Formula  Space group  Case  Method  Calculated E_g [eV]  measured
cadmium(II) telluride  P6₄22  -  HSE06@PBE  0.86  CdTe (sphalerite, F-43m): band gap = 1.5 eV (at Γ)
S1 Se3 W2  Cm  (100)-plane biaxial strain: +3%  PBE+D3(BJ)  0.66  -
Al1 In1 N2  P3m1  -  PBE0@PBE  2.38  Al0.5In0.5N (alloy, wurtzite, P63mc): optical gap = 2.56 eV (film, sputtered on sapphire, degenerate n-type 10^20-10^21 cm-3, Burstein-Moss shifted)
wolframite-type scandium orthotantalate  -  (001)-plane biaxial strain: -3%  PBE  4.15  -
SnSi2  Imma  on the lattice of GeSi2  r2SCAN  0.00  -
Al1 As1 Ga1 Sb1  P3m1  -  HSE06@PBE  0.89  -
rocksalt lanthanum monophosphide  -  (001) in-plane biaxial strain of +3%, no out-of-plane cell relaxation  PBE  0.00  -
I1 Mg1 P1 Zn1  P3m1  under 8 GPa  PBE+D3  1.35  -
C2 Hf1 W1  Pmm2  in the unit cell of TaWC₂  PBEsol  0.00  -
CdGePb2O4  I4mm  -  LDA  0.65  -
Bi1 Cu3 In1 Pd1  P6̄m2  under 4 GPa  r2SCAN  0.00  -
Bi2 Sb2 Se3 Te3  Cm  uniaxial strain ε = -1% along [010]  HSE06@PBE  0.45  -
Ge1 O8 Si1 Zr2  Pmm2  under 2 GPa  HSE06@PBE  3.16  -
Ga1 N4 Sc1 Y2  P4mm  -  PBE  0.37  -
Hf1 O3 Sn1  R3̄  (0001)-plane biaxial strain: +1.5%  HSE06  3.16  -
Ba1 Ca1 O6 Zr2  Imm2  -  PBEsol  3.60  -
Ca1 O6 Ru2 Sr1  P4/mmm  under 8 GPa  HSE06  0.00  -
VFeBi  F-43m  -  PBEsol  0.33  -
Mo3 N4 W1  P3̄m1  uniaxial strain ε = -0.75% along [0001]  PBE  0.00  -
Cd1 Cu2 S4 Ti1  I4̄2m  (110)-plane biaxial strain: -1.5%  HSEsol  1.68  -
AgCl  P63/mmc  -  HSE06+D3(BJ)  2.86  AgCl (rock-salt, Fm-3m): band gap = 3.2 eV (300 K, indirect)
SrO  P63/mmc  on the lattice of BaO  PBEsol  2.12  unstrained SrO (Fm-3m): band gap = 5.8 eV
S2 Sn1 Zn1  Cm  -  HSE06@PBE  1.86  -
Nb1 Se4 W1  -  2D sheet, in the unit cell of NbWS₄  PBE  0.00  -